Computed values

When a film, in (100) orientation, of LaZnSbO (about 8 Å thick, orientation given in the ordered crystal's axes, with arsenic in place of the outermost antimony) is calculated with HSE, the EA is 1.75 eV.

In experiments on CoSi (P213), the work function is 4.87 eV (polycrystal). When an epsilon-cobalt monosilicide(001) slab (d<sub>slab</sub> = 11.0 Å) is calculated with WC, the electron work function is 4.43 eV.

Experimentally, undoped Ga2O3 (C2/m) has a band gap of 4.9 eV (direct). When a neutral native O interstitial (O<sub>i</sub>) in Ga<sub>2</sub>O<sub>3</sub> (gallium oxide) (space group P-1, no. 2) (30-atom host supercell) is calculated with mBJ, the calculated widest DOS gap near the Fermi level E<sub>F</sub> is 4.115 eV and the calculated electronic gap between occupied and empty levels is 4.115 eV.

When a neutral vacant O site (Va<sub>O</sub>) (next to 1 Al and 3 Mg) in MgInAlO<sub>4</sub> (space group R3m, no. 160) (pure-element reservoirs, 28-atom supercell) is calculated with SevenNet-l3i5 (machine-learned potential), the ΔE<sub>f</sub> is 6.67 eV.